{"formula": "ordered Ba0.75Ca0.25Br2", "sg": "P-43m", "xc": "r2SCAN, of the electrons alone", "birefringence Δn": 0.000, "n": 1.773}